crystal; symmetry; system; method; remark; result; experiment
Au4CaSb2; No. 166; -; HSE06; -; calculated band gap E_g 0.00 eV; -
HgO; No. 186; -; GGA-PBEsol; -; calculated band gap E_g 0.00 eV; HgO (montroydite, Pnma): band gap = 1.9 eV
BiO2; No. 15; -; GGA-PBEsol; without LO-TO splitting; highest Γ-point phonon frequency 633 1/cm; -
MnSnNi10; No. 12; -; r2SCAN+rVV10; -; calculated band gap E_g 0.00 eV; -
Cs2HgPo2; No. 12; +1.5% uniaxial strain along [001], other dimensions held; GGA-PBEsol; -; ⟨ε_∞⟩ 5.936; -
HfNb5Pd2; No. 71; -; r²SCAN; without LO-TO splitting; highest Γ-point phonon frequency 224 1/cm; -
Sc4InGaN6; No. 12; -; r²SCAN; -; calculated minimum direct band gap 1.948 eV; -
TiAuZn; No. 194; -; r²SCAN; -; resistivity ρ at 300 K 33.2 uOhm cm; -